Simulation summary

YPdZn (space group Pnma), r2SCAN structure, axes b < a < c by r2SCAN + SOC => ballistic-limit conductance per cross-sectional area, current crossing the (001) plane 0.276 ×10¹⁵ S/m², ballistic-limit conductance per cross-sectional area, current crossing the (100) plane 0.436 ×10¹⁵ S/m², ballistic-limit conductance per cross-sectional area, current crossing the (010) plane 0.594 ×10¹⁵ S/m², ballistic-limit conductance per cross-sectional area, current crossing the (110) plane 0.597 ×10¹⁵ S/m², ballistic-limit conductance per cross-sectional area, current crossing the (101) plane 0.378 ×10¹⁵ S/m², ballistic-limit conductance per cross-sectional area, current crossing the (011) plane 0.542 ×10¹⁵ S/m²
TiP₂ (space group Pnma), r2SCAN structure, axes b < a < c by HSE06 hybrid DFT => ballistic-limit conductance per cross-sectional area, current crossing the (001) plane 0.109 ×10¹⁵ S/m², ballistic-limit conductance per cross-sectional area, current crossing the (100) plane 0.182 ×10¹⁵ S/m², ballistic-limit conductance per cross-sectional area, current crossing the (010) plane 0.192 ×10¹⁵ S/m², ballistic-limit conductance per cross-sectional area, current crossing the (110) plane 0.196 ×10¹⁵ S/m², ballistic-limit conductance per cross-sectional area, current crossing the (101) plane 0.167 ×10¹⁵ S/m², ballistic-limit conductance per cross-sectional area, current crossing the (011) plane 0.183 ×10¹⁵ S/m²
La₂Ni₃ (space group Cmce), r2SCAN structure, axes a < c < b by HSE06 hybrid DFT => ballistic-limit conductance per cross-sectional area, current crossing the (111) plane 0.390 ×10¹⁵ S/m²
MgPd5P (space group P4/mmm) by r2SCAN + SOC (remark: not checked against measurements) => ballistic-limit conductance per cross-sectional area, current crossing the (001) plane 0.449 ×10¹⁵ S/m², ballistic-limit conductance per cross-sectional area, current crossing the (100) plane 0.334 ×10¹⁵ S/m², ballistic-limit conductance per cross-sectional area, current crossing the (110) plane 0.357 ×10¹⁵ S/m², ballistic-limit conductance per cross-sectional area, current crossing the (101) plane 0.402 ×10¹⁵ S/m², ballistic-limit conductance per cross-sectional area, current crossing the (111) plane 0.398 ×10¹⁵ S/m², orientation-averaged ballistic conductance per unit area 0.406 ×10¹⁵ S/m²
Zr₃Ga₅ (space group Cmcm), r2SCAN structure, axes b < a < c by LAK => ballistic-limit conductance per cross-sectional area, current crossing the (001) plane 0.351 ×10¹⁵ S/m², ballistic-limit conductance per cross-sectional area, current crossing the (100) plane 0.313 ×10¹⁵ S/m², ballistic-limit conductance per cross-sectional area, current crossing the (010) plane 0.309 ×10¹⁵ S/m², ballistic-limit conductance per cross-sectional area, current crossing the (110) plane 0.311 ×10¹⁵ S/m², ballistic-limit conductance per cross-sectional area, current crossing the (101) plane 0.335 ×10¹⁵ S/m², ballistic-limit conductance per cross-sectional area, current crossing the (011) plane 0.334 ×10¹⁵ S/m²
ZrNi₂Al₅ (space group I4/mmm) by TASK (remark: not checked against measurements) => ballistic-limit conductance per cross-sectional area, current crossing the (001) plane 0.286 ×10¹⁵ S/m², ballistic-limit conductance per cross-sectional area, current crossing the (100) plane 0.507 ×10¹⁵ S/m², ballistic-limit conductance per cross-sectional area, current crossing the (110) plane 0.510 ×10¹⁵ S/m², ballistic-limit conductance per cross-sectional area, current crossing the (101) plane 0.493 ×10¹⁵ S/m², ballistic-limit conductance per cross-sectional area, current crossing the (111) plane 0.503 ×10¹⁵ S/m², orientation-averaged ballistic conductance per unit area 0.439 ×10¹⁵ S/m²
Ba2Bi (space group I4/mmm), r2SCAN structure by DFT (PBEsol) (remark: without dispersion, so weakly bound layers or chains may lie too far apart) => ballistic-limit conductance per cross-sectional area, current crossing the (001) plane 0.0564 ×10¹⁵ S/m², ballistic-limit conductance per cross-sectional area, current crossing the (100) plane 0.179 ×10¹⁵ S/m², ballistic-limit conductance per cross-sectional area, current crossing the (110) plane 0.166 ×10¹⁵ S/m², ballistic-limit conductance per cross-sectional area, current crossing the (101) plane 0.173 ×10¹⁵ S/m², ballistic-limit conductance per cross-sectional area, current crossing the (111) plane 0.164 ×10¹⁵ S/m²
shandite-type Pd₃Tl₂S₂, r2SCAN structure by LAK => ballistic-limit conductance per cross-sectional area, current crossing the (0001) plane 0.328 ×10¹⁵ S/m², ballistic-limit conductance per cross-sectional area, current crossing the (10-10) plane 0.309 ×10¹⁵ S/m², ballistic-limit conductance per cross-sectional area, current crossing the (11-20) plane 0.309 ×10¹⁵ S/m², ballistic-limit conductance per cross-sectional area, current crossing the (10-11) plane 0.303 ×10¹⁵ S/m²